Computed values

Compound, Symmetry, Method, Result
triclinic C₉H₆N₂O₂S, "P-1, No. 2", r²SCAN+rVV10, "occupation n_2p per C atom 2.5; carbon 2p band centre (filled states only, valence band top at zero) -5.14 eV; occupation n_1s per H atom 0.7; hydrogen 1s band centre (filled states only, valence band top at zero) -6.17 eV; occupation n_2p per O atom 4.6; oxygen 2p band centre (filled states only, valence band top at zero) -3.74 eV"
rhombohedral RbLi₂Au₂Sb₂, "R-3m, No. 166", r²SCAN+rVV10, occupation n_4p per Rb atom 6.0; occupied Rb 4p band centre relative to E_F -11.73 eV; occupation n_5d per Au atom 9.7; occupied Au 5d band centre relative to E_F -4.39 eV; occupation n_5s per Sb atom 1.7; occupied Sb 5s band centre relative to E_F -9.02 eV
triclinic Ba₂CuIr₃O₁₂, "P-1, No. 2", r²SCAN+U, occupation n_5p per Ba atom 5.9; occupied Ba 5p band centre relative to E_F -11.54 eV; occupation n_3d per Cu atom 9.2; occupied Cu 3d band centre relative to E_F -3.72 eV; occupation n_5d per Ir atom 6.2; occupied Ir 5d band centre relative to E_F -4.79 eV
Pr2Fe2O3Se2, I4/mmm, r²SCAN, "occupation n_4p per Se atom 4.9; selenium 4p band centre (filled states only, valence band top at zero) -3.14 eV"
hexagonal V₄AuGeC₂, "P-6m2, No. 187", r²SCAN, occupation n_4p per Ge atom 2.9; occupied Ge 4p band centre relative to E_F -4.03 eV; occupation n_2p per C atom 3.3; occupied C 2p band centre relative to E_F -4.75 eV
triclinic C₁₈H₁₆AuCl₂N₂P, "P-1, No. 2", r²SCAN+rVV10, "occupation n_2p per C atom 2.9; carbon 2p band centre (filled states only, valence band top at zero) -5.33 eV; occupation n_3p per P atom 2.7; phosphorus 3p band centre (filled states only, valence band top at zero) -4.92 eV; occupation n_3p per Cl atom 5.3; chlorine 3p band centre (filled states only, valence band top at zero) -2.97 eV"
alpha-pentalithium aluminate, -, r²SCAN, "occupation n_3p per Al atom 0.8; aluminum 3p band centre (filled states only, valence band top at zero) -2.38 eV; occupation n_2p per O atom 5.4; oxygen 2p band centre (filled states only, valence band top at zero) -1.27 eV"
triclinic C₁₀H₅Cl₂NO₂, "P-1, No. 2", r²SCAN+rVV10, "occupation n_2p per C atom 2.6; carbon 2p band centre (filled states only, valence band top at zero) -5.17 eV; occupation n_1s per H atom 0.6; hydrogen 1s band centre (filled states only, valence band top at zero) -6.17 eV; occupation n_2p per O atom 4.7; oxygen 2p band centre (filled states only, valence band top at zero) -3.72 eV"
rhombohedral Ba₆Re₂ON₆, "R-3, No. 148", r²SCAN, occupation n_5p per Ba atom 5.9; occupied Ba 5p band centre relative to E_F -14.28 eV; occupation n_5d per Re atom 4.8; occupied Re 5d band centre relative to E_F -4.96 eV; occupation n_2p per O atom 5.3; occupied O 2p band centre relative to E_F -4.13 eV
rhombohedral CsUI₆, "R-3, No. 148", r²SCAN+U, "occupation n_5p per Cs atom 6.0; cesium 5p band centre (filled states only, valence band top at zero) -7.57 eV; occupation n_6d per U atom 2.7; occupation n_5f per U atom 2.8; uranium 5f band centre (filled states only, valence band top at zero) -0.91 eV; occupation n_5p per I atom 5.2"
trigonal Y₃SbSe₂, "P-3m1, No. 164", r²SCAN+rVV10, occupation n_4d per Y atom 2.1; occupation n_5s per Sb atom 1.5; occupied Sb 5s band centre relative to E_F -9.93 eV; occupation n_5p per Sb atom 3.9; occupied Sb 5p band centre relative to E_F -2.98 eV; occupation n_4p per Se atom 4.6
ScNb6Cl18, R-3, r²SCAN+rVV10, "occupation n_3d per Sc atom 1.5; occupation n_4d per Nb atom 3.8; niobium 4d band centre (filled states only, valence band top at zero) -3.33 eV; occupation n_3p per Cl atom 5.3; chlorine 3p band centre (filled states only, valence band top at zero) -4.41 eV"
PuRhAsH, P4/nmm, r²SCAN, occupation n_6d per Pu atom 2.3; occupation n_5f per Pu atom 5.4; occupied Pu 5f band centre relative to E_F -0.97 eV; occupation n_4d per Rh atom 8.2; occupied Rh 4d band centre relative to E_F -3.14 eV; occupation n_4s per As atom 1.4
orthorhombic Nd₂Ru₃Ge₅, "Ibam, No. 72", r²SCAN, occupation n_4p per Ge atom 2.6; occupied Ge 4p band centre relative to E_F -3.49 eV
tetragonal AgIn₃, "P4/mmm, No. 123", r²SCAN, occupation n_4d per Ag atom 9.8; occupied Ag 4d band centre relative to E_F -5.26 eV; occupation n_5s per In atom 1.3; occupied In 5s band centre relative to E_F -4.79 eV; occupation n_5p per In atom 1.9; occupied In 5p band centre relative to E_F -3.61 eV
tetragonal Sc₂Ir₃PtSi₄, "P-4m2, No. 115", r²SCAN, occupation n_3p per Si atom 2.9; occupied Si 3p band centre relative to E_F -4.57 eV
tetragonal Sc₅Se₄, "I4/m, No. 87", r²SCAN, occupation n_3d per Sc atom 2.0; occupied Sc 3d band centre relative to E_F -2.28 eV; occupation n_4p per Se atom 4.7; occupied Se 4p band centre relative to E_F -4.84 eV
monoclinic RbVF₄, "C2/c, No. 15", r²SCAN+U, "occupation n_4p per Rb atom 6.0; rubidium 4p band centre (filled states only, valence band top at zero) -10.18 eV; occupation n_3d per V atom 2.9; vanadium 3d band centre (filled states only, valence band top at zero) -2.49 eV; occupation n_2p per F atom 5.7; fluorine 2p band centre (filled states only, valence band top at zero) -4.83 eV"
tetragonal TaRh₅Al₄, "P4/mmm, No. 123", r²SCAN, occupation n_5d per Ta atom 3.8; occupied Ta 5d band centre relative to E_F -2.57 eV; occupation n_4d per Rh atom 8.4; occupied Rh 4d band centre relative to E_F -3.37 eV; occupation n_3p per Al atom 2.1; occupied Al 3p band centre relative to E_F -4.62 eV
triclinic Na₂CuHgBr₆, "P1, No. 1", r²SCAN+U+rVV10, "occupation n_3d per Cu atom 9.5; copper 3d band centre (filled states only, valence band top at zero) -3.31 eV; occupation n_5d per Hg atom 9.9; mercury 5d band centre (filled states only, valence band top at zero) -5.96 eV; occupation n_4p per Br atom 5.6; bromine 4p band centre (filled states only, valence band top at zero) -1.68 eV"
LaTeS, P4/nmm, r²SCAN+rVV10, occupation n_5d per La atom 1.8; occupation n_4f per La atom 0.2; occupied La 4f band centre relative to E_F -2.70 eV; occupation n_5s per Te atom 1.8; occupied Te 5s band centre relative to E_F -12.13 eV; occupation n_5p per Te atom 4.1
tetragonal Ca₃ScSe₄, "P4/mmm, No. 123", r²SCAN, occupation n_3d per Sc atom 1.8; occupied Sc 3d band centre relative to E_F -2.93 eV; occupation n_4p per Se atom 5.3; occupied Se 4p band centre relative to E_F -4.35 eV
NbOsB, Pbam, r²SCAN, occupation n_4d per Nb atom 4.1; occupied Nb 4d band centre relative to E_F -3.81 eV; occupation n_5d per Os atom 6.9; occupied Os 5d band centre relative to E_F -3.81 eV; occupation n_2p per B atom 2.5; occupied B 2p band centre relative to E_F -5.05 eV
monoclinic SrMn₃(P₂O₇)₂, "P2₁/c, No. 14", r²SCAN+U, "occupation n_3d per Mn atom 5.2; manganese 3d band centre (filled states only, valence band top at zero) -2.09 eV; occupation n_3p per P atom 1.1; phosphorus 3p band centre (filled states only, valence band top at zero) -6.52 eV; occupation n_2p per O atom 5.1; oxygen 2p band centre (filled states only, valence band top at zero) -4.20 eV"
monoclinic Rb₂Tm₂NpS₆, "C2/m, No. 12", r²SCAN+rVV10, "occupation n_4p per Rb atom 6.0; rubidium 4p band centre (filled states only, valence band top at zero) -10.41 eV; occupation n_5d per Tm atom 1.8; occupation n_6d per Np atom 2.3; occupation n_5f per Np atom 3.9; neptunium 5f band centre (filled states only, valence band top at zero) -0.52 eV"
RhPd2Pt, P4/mmm, r²SCAN, occupation n_4d per Rh atom 8.2; occupied Rh 4d band centre relative to E_F -2.42 eV; occupation n_4d per Pd atom 9.2; occupied Pd 4d band centre relative to E_F -3.00 eV; occupation n_5d per Pt atom 8.9; occupied Pt 5d band centre relative to E_F -3.27 eV
tetragonal LiAcOBr₂, "P4/nmm, No. 129", r²SCAN, "occupation n_6d per Ac atom 1.1; actinium 6d band centre (filled states only, valence band top at zero) -2.04 eV; occupation n_5f per Ac atom 0.4; actinium 5f band centre (filled states only, valence band top at zero) -1.44 eV; occupation n_2p per O atom 4.6; oxygen 2p band centre (filled states only, valence band top at zero) -1.33 eV"
cubic antiperovskite Ca3GeO, Pm-3m, r²SCAN, "occupation n_4s per Ge atom 1.7; germanium 4s band centre (filled states only, valence band top at zero) -7.84 eV; occupation n_4p per Ge atom 4.5; germanium 4p band centre (filled states only, valence band top at zero) -1.61 eV; occupation n_2p per O atom 5.4; oxygen 2p band centre (filled states only, valence band top at zero) -5.21 eV"
monoclinic Sm₃Si₂O₆Cl₅, "C2/m, No. 12", r²SCAN, "occupation n_3p per Cl atom 5.5; chlorine 3p band centre (filled states only, valence band top at zero) -1.07 eV"
orthorhombic Ni₆B₂As, "Immm, No. 71", r²SCAN, occupation n_4p per As atom 3.7; occupied As 4p band centre relative to E_F -6.03 eV
orthorhombic Sr₄Rh, "Cmce, No. 64", r²SCAN+rVV10, occupation n_4d per Rh atom 9.2; occupied Rh 4d band centre relative to E_F -1.67 eV
rhombohedral AgAuZn₆, "R-3, No. 148", r²SCAN, occupation n_4d per Ag atom 9.9; occupied Ag 4d band centre relative to E_F -5.37 eV; occupation n_5d per Au atom 9.8; occupied Au 5d band centre relative to E_F -5.12 eV; occupation n_3d per Zn atom 10; occupied Zn 3d band centre relative to E_F -7.80 eV